Simulation summary

- V3BaO8 (space group P21/m, no. 11), O-site S (site 3 of 6), 1 in 32: mBEEF theoretical largest gap near EF 1.046 eV, theoretical occupied-unoccupied gap 0.854 eV
- Ti3Sc (001) surface (space group Pmmn, no. 59), 5.2 Å film: DFT (LDA) near-Fermi-level density of states (DOS, window half-width ≈ 0.2 eV) 2.217 states/eV per atom
- high-temperature WLa2O6 (100) surface, 11.0 Å film: DFT (r2SCAN) electron affinity χ 3.86 eV
- Zr6V5BiC2 (space group Cm), close pair: DFT (r2SCAN) (remark: doubtful: the cells may differ in a second way, such as a distortion that only some of them made, so their differences needn't come from the stated change) near-Fermi-level density of states (DOS, window half-width ≈ 0.4 eV) 0.965 states/eV per atom
- MgCaN12 (space group F222, no. 22): PET-OMAD-S (machine-learned potential) Γ-point frequency of the computational cell's topmost phonon branch 2214 cm⁻¹
- Sb4Te3 (space group R-3m), Mn substituting for Sb (site 4 of 4), 12.5% Mn: r2SCAN+rVV10 cell length a 4.234 Å, c-axis length 83.32 Å, avg. dopant–NN distance (6 neighbors) 2.889 Å, volume change per atom -4.555 %
- KLi2As (space group R-3m): rev-vdW-DF2 harmonic mean of the directional hole effective masses 0.302 m_e
- Cu2Ag3Co (space group P3m1, no. 156): DFT (r2SCAN) cell length a 2.738 Å, c-axis length 13.39 Å, volumetric mass density 9.739 g/cm³, average nearest-neighbor distance ⟨dNN⟩ 2.656 Å, shortest interatomic contact 2.518 Å
- Au3Mg4Ge (space group P4/mmm, no. 123): DFT (PBEsol) (remark: doubtful) near-Fermi-level density of states (DOS, window half-width ≈ 0.4 eV) 0.276 states/eV per atom
- GaNi8Sr4SiGe2 (space group Pm, no. 6): DFT (r2SCAN) mean atomic volume 18.9 Å^3/atom
- Ag2SiS3 (space group P21/c, no. 14), Ag-site Pt (4-fold site), 6.25% Pt: DFT (r2SCAN) theoretical occupied-unoccupied gap 0.606 eV
- YSc4AlN6 (space group P3m1): hybrid DFT (HSE06) cell length a 3.179 Å, c-axis length 15.50 Å, volumetric mass density 4.648 g/cm³, average nearest-neighbor distance ⟨dNN⟩ 2.228 Å, mean nearest-neighbour (NN) distance of aluminum for a coordination number of 6 2.149 Å
- Pd5YCaGe2 (space group P4/mmm, no. 123), neutral H interstitial, 36-atom cell, from the pure elements: DFT (r2SCAN) ΔEf 0.01 eV
- Ag5Pt7 (space group Cm, no. 8), Pt-site Fe (site 5 of 7), 1 in 21: DFT (PBEsol) (remark: doubtful) total spin magnetic moment of the cell 4.638 Bohr magnetons
- Ga2Ti5N3 (space group R-3m, no. 166): DFT (r2SCAN) cell length a 2.995 Å, c-axis length 47.12 Å
- Pd3Rh3Sc5Y (space group Imm2, no. 44): DFT (r2SCAN) near-Fermi-level density of states (DOS, window half-width ≈ 0.4 eV) 0.553 states/eV per atom, modulus of rigidity (Hill average) 36.90 GPa, aggregate Young's modulus Y (VRH) 101.0 GPa, mixing energy relative to Sc2RhPd and Y2RhPd in the Fm-3m structure 16.23 meV per atom, isotropic Poisson ratio (VRH) 0.368, longitudinal wave velocity of the polycrystalline aggregate 4.911 km s⁻¹
- Hg3Eu (0001) surface (space group P63/mmc, no. 194), 5.0 Å film: r2SCAN+SOC (remark: not the ground state) near-Fermi-level density of states (DOS, window half-width ≈ 0.2 eV) 0.828 states/eV per atom, maximum atom-resolved spin moment 6.579 Bohr magnetons, largest orbital moment magnitude on any atom 0.174 Bohr magnetons
- Pb3SeTe2 (space group Pmmn): hybrid DFT (HSE06) theoretical lowest direct bandgap 1.013 eV
- TaAu5 (space group P-62m), (10-10) surface, 4.3 Å film: DFT (r2SCAN) surface energy σ 1.39 J/m^2
- Nb3Ta2C2N3 (space group P3m1, no. 156), neutral N monovacancy (site 2 of 3), 40-atom cell: DFT (r2SCAN) average outward displacement of the defect's nearest neighbors 0.028 Å, greatest distance moved by any host atom 0.029 Å
- YCaSrO3 (space group C2/m, no. 12): DFT (PBEsol) formation enthalpy -2.91 eV atom⁻¹
- CaAs2 (010) surface (space group Pnma, no. 62), 9.4 Å film: hybrid DFT (HSE06) electron affinity χ 2.83 eV
- AlInScN3 (space group C2/c, no. 15), neutral Al-on-In antisite defect, 36-atom cell, from the pure elements: DFT (r2SCAN) ΔEf -2.74 eV
- ordered In0.75Al0.25P0.75As0.25 (space group R3m, no. 160), As-site Se (next to 4 In), 1 in 6: MS0 (remark: doubtful: it includes the strain energy of another functional's geometry) energy of substitution 0.54 eV
- AlZn2Ba2 (space group C2/m, no. 12), Zn-site Ag (9-fold site), 1 in 12: vdW-DF-cx (remark: doubtful: it includes the strain energy of another functional's geometry) energy of substitution -0.26 eV
- AuNiPt4 (101) surface (space group P4/mmm, no. 123), 10.7 Å film: WC magnetic moment 0.29 Bohr magnetons per atom
- K2AgAuSeS (space group Cm): MACE-MPA-0 (machine-learned potential) formation enthalpy -0.67 eV atom⁻¹
- In4FeTi7N4 (space group C2/m, no. 12), close pair: PBEsol+DMFT largest persistent d-electron local moment in the paramagnet 2.174 Bohr magnetons, largest instantaneous d-shell magnetic moment 2.562 Bohr magnetons
- Al8AgCuRh2 (space group P-1, no. 2), neutral Cu-on-Al antisite defect (site 2 of 4), 24-atom cell, from the pure elements: MACE-MPA-0 (machine-learned potential) ΔEf -0.40 eV
- trigonal dilithium hexafluorozirconate (11-20) surface, 5.0 Å film: HISS electron affinity χ 1.37 eV
- Bi2AuY (space group P4/nmm, no. 129): PET-OMat-S (machine-learned potential) modulus of rigidity (Hill average) 15.56 GPa, aggregate Young's modulus Y (VRH) 43.01 GPa, stiffness matrix element C11 81.63 GPa, stiffness matrix element C12 46.11 GPa, stiffness matrix element C13 53.90 GPa, stiffness matrix element C33 78.35 GPa
- Ti4MnBi2 (space group I4/mcm), (100) surface, 10.4 Å film: DFT (PBEsol) surface energy σ 1.47 J/m^2